Computed values

- hexagonal barium palladium antimonide BaPdSb in P6$_{3}$/mmc: PET-OMat-S (machine-learned potential) (remark: without LO-TO splitting) highest zone-center phonon 174 cm⁻¹
- cubic intermetallic CoPtPdCu in F-43m: EAM (force field) (remark: without LO-TO splitting) highest zone-center phonon 227 cm⁻¹
- trigonal intermetallic MnFe$_{2}$Co$_{4}$Pt$_{2}$ in P3m1: PET-OMat-S (machine-learned potential) (remark: without LO-TO splitting) highest zone-center phonon 266 cm⁻¹
- hexagonal molybdenum indium carbide Mo$_{3}$InC$_{2}$ in P6$_{3}$/mmc: PBEsol (remark: without LO-TO splitting) highest zone-center phonon 634 cm⁻¹
- tetragonal XeF$_{2}$ in I4/mmm, 8 GPa: HSE06+D3 (remark: without LO-TO splitting) highest zone-center phonon 540 cm⁻¹
- hexagonal lanthanum lutetium scandium oxide La$_{2}$LuScO$_{6}$ in P-6m2: SevenNet-0 (machine-learned potential) (remark: without LO-TO splitting) highest zone-center phonon 645 cm⁻¹
- orthorhombic molybdenum platinum nickel silicide MoPt$_{3}$NiSi$_{7}$ in Pmm2: PET-OMat-S (machine-learned potential) (remark: without LO-TO splitting) highest zone-center phonon 372 cm⁻¹
- trigonal yttrium gallium nitride YGaN$_{2}$ in P3m1: PBEsol (remark: without LO-TO splitting) highest zone-center phonon 679 cm⁻¹
- monoclinic In$_{4}$SeS$_{3}$ in Cm: PET-MAD-S 1.6+D3(BJ) (machine-learned potential) (remark: without LO-TO splitting) highest zone-center phonon 313 cm⁻¹
- orthorhombic intermetallic Pd$_{5}$Al in Cmmm: PBEsol (remark: without LO-TO splitting) highest zone-center phonon 246 cm⁻¹
- tetragonal intermetallic Hf$_{2}$VSn in P4/mmm: SevenNet-l3i5 (machine-learned potential) (remark: doubtful: it relaxed to a cell whose proportions differ from the given one's by over 8%; without LO-TO splitting) highest zone-center phonon 184 cm⁻¹
- SrCaZr2O6 in P4/mmm: rigid-ion Morse (force field) (remark: without LO-TO splitting) highest zone-center phonon 950 cm⁻¹